DFT results

Crystal & Case & Theory & Remark & Result \\
\hline
Ru(10-10) whose terrace holds 9.8 O atoms per nm² & etch step *RuO + *O → RuO2(g) (the Ru is an adatom, and takes O from the terrace), 0.92 nm² supercell & RPBE//r2SCAN+rVV10 & not checked against measurements; a structure isn't fully relaxed; another form of the site takes a further ligand with no barrier; its electronic state is in doubt; r2SCAN+rVV10's magnetism here may be an artefact; the open-shell product is less sure & E_a,overall (largest rise from any state to a later one, incl. desorption) 1.08 eV \\
upward diffusion of subsurface carbon at the Si/Ti-terminated (0001) facet of Ti5Si3 & 2.1 C atoms/nm², from the lowest-energy site at a depth of 2.15–4.3 Å to the lowest-energy site within 2.15 Å below the surface & RPBE on rescaled rev-vdW-DF2 geometries & not checked against measurements & overall activation barrier E_a (not ZPE-corrected) 3.23 eV \\
hydroxylated monoclinic-phase HfO2(001) at 7.6 bridging OH per nm² & reaction O-H* + (O)2Zr(C5H5)(NMe2)* → (O)3Zr(C5H5)* + HNMe2 (later ligand exchange; following O-H* + ZrCp(NMe2)3 → O-Zr(C5H5)(NMe2)2* + HNMe2 and then O-H* + O-Zr(C5H5)(NMe2)2* → (O)2Zr(C5H5)(NMe2)* + HNMe2; the grafted Zr is bonded to three O of the surface), cell area 1.06 nm² & HSE06-D3(BJ)//r2SCAN+rVV10 & r2SCAN+rVV10 missed its lab check on barriers; a higher saddle may lie on the way; the path ends above the lowest product, and the step's own rise may be far lower & overall ΔE‡ including the desorption step (greatest rise from any state to any that follows it) 1.85 eV \\
O diffusion into the Rh(111) surface & most weakly bound atom of a 14.2 atoms/nm² O adlayer (8 per cell), the rest remaining adsorbed, from its most stable subsurface site within 2.15 Å of the surface to its most stable site at a depth of 2.15–4.3 Å & RPBE on rescaled rev-vdW-DF2 geometries & not checked against measurements & overall activation barrier E_a (not ZPE-corrected) 1.50 eV \\
hydroxylated monoclinic-phase ZrO2(001) at 7.5 bridging OH per nm² & reaction O-H* + TaCl5 → O-TaCl4* + HCl (first ligand exchange), cell area 1.07 nm² & r2SCAN+rVV10 & this method missed its lab check on barriers; a higher saddle may lie on the way; a lower path may exist; the path ends above the lowest product, and the step's own rise may be far lower; the saddle may be that of another motion & overall ΔE‡ including the desorption step (greatest rise from any state to any that follows it) 1.75 eV \\
non-crystalline SiO2 bearing 4.1 surface OH groups per nm² & reaction O-H* + O-Ga(NMe2)2* → (O)2Ga(NMe2)* + HNMe2 (later ligand exchange; following O-H* + Ga(NMe2)3 → O-Ga(NMe2)2* + HNMe2; the grafted Ga is bonded to one O and one OH of the surface), cell area 1.45 nm² & HSE06-D3(BJ)//r2SCAN+rVV10 & r2SCAN+rVV10 missed its lab check on barriers; one patch of a glass that a learned potential made; the path ends above the lowest product, and the step's own rise may be far lower; the starting surface has a lower form & overall ΔE‡ including the desorption step (greatest rise from any state to any that follows it) 2.41 eV \\
Si(100)-(2×1), with one H on each dimer atom & reaction Si-H* + Al(OiPr)3 → Si-Al(OiPr)2* + iPrOH (ligand exchange on a hydrogen-ended surface), 1.18 nm² cell & HSE06-D3(BJ)//r2SCAN+rVV10 & not checked against measurements & overall ΔE‡ including the desorption step (greatest rise from any state to any that follows it) 1.21 eV \\
hydroxylated hexagonal La2O3(0001), with 10.0 OH per nm² & reaction O-H* + TiCl4 → O-TiCl3* + HCl (first ligand exchange), 1.20 nm² cell & ωB97M-V//r2SCAN+rVV10 & r2SCAN+rVV10 missed its lab check on barriers; other bonds change too; the path ends above the lowest product, and the step's own rise may be far lower; the products lie above the transition state; the saddle covers only part of the step & E_a,overall incl. desorption (largest energy increase from any state to a later one) 2.14 eV \\
SrTiO3(001) (tetragonal phase, TiO2 termination, no adsorbates) & etch step *OH + *OH → *O + H2O(g) (H2O forming from OH and a neighbouring OH; once the site has reacted with 2 HF), 1.21 nm² supercell & r2SCAN+rVV10 & not checked against measurements; a higher saddle may lie on the way; the initial surface may have a lower form & E_a,overall (largest rise from any state to a later one, incl. desorption) 1.33 eV \\
hydroxylated wurtzite ZnO(0001) with 5.6 bridging OH/nm² & reaction O-H* + SnBr4 → O-SnBr3* + HBr (first ligand exchange), 1.08 nm² supercell & rev-vdW-DF2//r2SCAN+rVV10 & r2SCAN+rVV10 missed its lab check on barriers; a higher saddle may lie on the way; the path ends above the lowest product, and the step's own rise may be far lower; the polar slab has an unscreened field; the saddle covers only a later part of the step; the saddle may be that of another motion & E_a,overall incl. desorption (largest energy increase from any state to a later one) 2.41 eV \\
N diffusion toward the bulk at the tetragonal WSi2(112) surface with Si termination & N coverage 4.8 nm⁻² (4 per cell), least strongly bound atom, lowest-energy adsorption site → lowest-energy subsurface site (depth ≤ 2.15 Å), others stay on the surface & RPBE on rescaled rev-vdW-DF2 geometries & not checked against measurements; the saddle leads to a state with a displaced host atom & overall activation barrier E_a (not ZPE-corrected) 1.91 eV \\
F in-diffusion at Ni/Si-terminated NiSi(111) & axis order b < a < c, weakest-bound atom of the adsorbed F layer, 5.2 nm⁻² or 4 per cell, with the others on the surface, most stable surface site to most stable site (depth ≤ 2.15 Å) & r2SCAN+rVV10 on rescaled rev-vdW-DF2 geometries & not checked against measurements; a whole plane shifted sideways, so it may depend on the slab's size; the saddle leads to a state with another adatom moved & overall activation barrier E_a (not ZPE-corrected) 4.47 eV \\
AlN(10-10) terminated by Al–NH2 and N–H groups (one per surface Al and N, respectively) & reaction N-H* + N-Al(NH2)2* → (N)2Al(NH2)* + NH3 (condensation; following N-H* + AlMe3 → N-AlMe2* + CH4 and then N-AlMe2* + NH3 → N-AlMe(NH2)* + CH4 and then N-AlMe(NH2)* + NH3 → N-Al(NH2)2* + CH4; the grafted Al is bonded to one N and one NH2 of the surface), cell area 0.93 nm² & RPBE//r2SCAN+rVV10 & not checked against measurements; may be largely strain; the path ends above the lowest product, and the step's own rise may be far lower & overall ΔE‡ including the desorption step (greatest rise from any state to any that follows it) 1.73 eV \\
F diffusion into the Mo(111) surface & most weakly bound atom of a 9.7 atoms/nm² F adlayer (5 per cell), the rest remaining adsorbed, from its most stable subsurface site within 2.15 Å of the surface to its most stable site at a depth of 2.15–4.3 Å & BEEF-vdW on rescaled rev-vdW-DF2 geometries & not checked against measurements; metastable, as a structure with another adatom moved lies lower & overall activation barrier E_a (not ZPE-corrected) 0.36 eV \\
LaF3(0001) & ligand transfer F* + AlCl(CH3)2 → CH3* + AlFCl(CH3), which hands CH3 to a top La atom (originally bonded to 9 F; already with 2 CH3 in place of as many F), 1.33 nm² supercell & HSE06-D3(BJ)//r2SCAN+rVV10 & r2SCAN+rVV10 missed its lab check on barriers; a higher saddle may lie on the way; the ligand ends on another atom & E_a,overall (largest rise from any state to a later one, incl. desorption) 2.94 eV \\